DFT results

According to HSE03, a hexagonal-diamond germanium(0001) slab (P6₃/mmc, #194) (d_slab = 9.9 Å, hydrogen termination) has a theoretical band gap of 0.77 eV.

At the LDA level, a S atom occupying a Te lattice site (6-fold site) in Sn₂GeSeTe₂ (P3m1, #156) (sublattice concentration 1/8) shows a ΔE_sub of -0.39 eV.

At the r²SCAN level, inverse perovskite barium lithium hydride shows a conduction-band effective mass of 0.41 m_0.

According to GGA-PBE, a rhombohedral tetraaluminium tricarbide(112̄0) slab (8.4 Å thick film) has a nearest-neighbor distance averaged over all atoms of 1.966 Å, a vertical distance between the film's topmost and bottommost nuclei of 6.903 Å and a closest atom–atom distance of 1.927 Å.

According to r²SCAN0, a Ta atom occupying a Zr lattice site (site 1 of 2) in ordered Hf₀.₂₅Zr₀.₇₅O₂ (Amm2, #38) (sublattice concentration 1/6) has a theoretical maximum bandgap in the neighbourhood of the Fermi energy of 4.004 eV, a theoretical E_gap (HOMO-LUMO) of 2.353 eV, a net spin magnetization integrated over the cell of 0.999 μ_B and a maximum site-projected spin moment of 0.743 μ_B.

At the RPBE level, a RuCo₆(100) slab (C2/m, #12) (3.9 Å thick film) shows a magnetic moment of 1.61 μ_B/atom.

At the GGA-PBE level, a sheet of HfVS4 (P2/m) (1 layer) shows a mean density of states in a window of roughly ±0.2 eV centred on E_F of 0.429 states/eV per atom, a near-E_F spin polarization of 92.61 % and a maximum site-projected spin moment of 1.287 μ_B.

At the PBE+D3(BJ) level, a neutral Se interstitial in Zr2SeTe3 (P3m1) (24-atom cell) shows a mean density of states in a window of roughly ±0.4 eV centred on E_F of 0.437 states/eV per atom.

According to GGA-PBE, a Si₅C(100) slab (I4̄m2, #119) (d_slab = 7.1 Å, hydrogen termination) has a theoretical smallest direct gap of 0.167 eV.

According to PET-MAD-S 1.6 (machine-learned potential), a HfMoSi(001) slab (Pnma, #62) (8.1 Å thick film) has a surface energy γ of 2.69 J/m2.

At the HSE level, a Na₃ClI₂(112̄0) slab (P3̄m1, #164) (6.6 Å thick film) shows an ionization potential (IP) of 6.26 eV.

According to LDA, a neutral Ir-site vacancy in rutile-type iridium(IV) oxide (supercell size: 24 atoms, chemical potential limit: Ir-rich) (remark: doubtful: it includes the strain energy of another functional's geometry) has an E_f of 3.82 eV.

At the GGA-PBE level, a Mn₂NiAu(110) slab (P4/mmm, #123) (8.3 Å thick film) shows a work function of 4.44 eV.

At the PBE+D3(BJ) level, an ordered Mg₀.₇₅Zn₀.₂₅O(110) slab (P4/mmm, #123) (8.5 Å thick film) shows a theoretical smallest direct gap of 2.889 eV.

At the GGA-PBEsol level, a Bi atom occupying a Sn lattice site in Ba₂Sn (Pnma, #62) (sublattice concentration 1/8) shows a lattice constant b of 5.691 Å, a unit cell dimension c of 10.52 Å, an average bond length at the dopant site (9 nearest neighbors) of 3.717 Å and a ΔV/V (per-atom volumes) of -0.970 %.

At the HSE06@PBE level, an ordered In₀.₅Al₀.₅YN₂(112̄0) slab (P3m1, #156) (7.2 Å thick film) shows a theoretical band gap of 2.23 eV.